Mo2C (space group Pbcn, no. 60) / r2SCAN+SOC (remark: doubtful: it includes the strain energy of another functional's geometry) / formation energy from the elements: -0.17 eV per atom; vs observed: formation enthalpy -52.3 kJ/mol, or -0.181 eV/atom (orthorhombic, 298 K)
Cs4RhO4 (space group C2/m), (010) surface, 9.9 Å film / PBEsol+SOC (remark: doubtful) / total magnetic moment per atom: 0.11 μB/atom
Mn2FeC6N6 (space group P-31m, no. 162) / optB88-vdW / max. atomic spin moment m_s: 4.393 μ_B
Ge15Si (space group Cm, no. 8), neutral point defect Va_Si, 64-atom cell, Ge-rich growth conditions / MACE-MPA-0 (machine-learned potential) / E_f: 1.95 eV
SrNiCuSi (space group P-6m2), Ag substituting for Cu, 1 in 8 / PET-OMAD-S (machine-learned potential) / substitutional energy: 0.55 eV
MnCoPtAl (space group F-43m, no. 216), (110) surface plane, slab thickness = 4.2 Å / LDA (VWN) (remark: doubtful: it includes the strain energy of another functional's geometry) / surface formation energy: 2.31 J/m2
FeCoSi (space group P-62m, no. 189), (10-10) surface plane, slab thickness = 15.2 Å / PBEsol / electronic density of states near the Fermi level (within about 0.2 eV): 1.045 states/eV per atom / spin polarization around the Fermi energy: -64.01 % / max. atomic spin moment m_s: 2.368 μ_B
InGeO3 (space group P-31m, no. 162), point defect Sn_Ge, site fraction 1/6 / LDA (remark: doubtful: it includes the strain energy of another functional's geometry) / substitutional energy: 0.47 eV
Ir3PtAl4 (space group P4/mmm, no. 123) / r2SCAN / unit cell dimension a: 2.921 Å / unit-cell edge length c: 12.85 Å / density ρ: 13.32 g/cm3 / mean nearest-neighbour (NN) spacing: 2.605 Å / shortest interatomic distance: 2.588 Å
Ta3Mo4 (space group R-3m, no. 166), (10-11) surface plane, slab thickness = 11.4 Å / r2SCAN+SOC / calculated energy band gap: 0.00 eV
MgIr2 (space group P63/mmc, no. 194), (10-10) surface plane, slab thickness = 13.4 Å / HSE06 (remark: doubtful: it includes the strain energy of another functional's geometry) / surface formation energy: 1.98 J/m2
Mg2STe (space group R3m), (11-20) surface, 10.6 Å film / PET-MAD-S 1.6+D3(BJ) (machine-learned potential) / surface formation energy: 0.49 J/m2
mitrofanovite Pt3Te4, (11-20) surface plane, slab thickness = 4.0 Å / PBEsol / surface formation energy: 0.86 J/m2
BeZn2Te3 (space group Imm2, no. 44) / HSE06 / calculated min. direct gap: 2.781 eV
Nb5Te4 (space group I4/m), Mg substituting for Nb (7-fold site), 1 in 15 / HSE06 / electronic density of states near the Fermi level (within about 0.4 eV): 0.224 states/eV per atom
Zr5Ge3 (space group P63/mcm, no. 193) / HSE06 / electronic density of states near the Fermi level (within about 0.4 eV): 0.384 states/eV per atom